First-principles data

We ran DFT-r2SCAN on Li2CN2 [I4/mmm] and found that its calculated least direct gap is 4.06 eV.
When Mn<sub>6</sub>Ga<sub>2</sub>C (manganese gallium carbide) [#123] is calculated with DFT-r2SCAN, the largest atomic moment is 3.86 μB, the magnetisation is 0.49 T, the size of the spin polarisation at Fermi level is 18 % and the lead of parallel spins over the best other order is -78 meV per magnetic atom.
We ran DFT-r2SCAN on Er<sub>2</sub>SnC (erbium tin carbide) [#51] (no spin) and found that its density is 8.95 g/cm³ and its states at Fermi level is 0.313 per eV per atom.
When SrW<sub>4</sub>O<sub>12</sub> (strontium tungsten oxide) [#229] is calculated with DFT-r2SCAN, the volume is 13 Å³ per atom.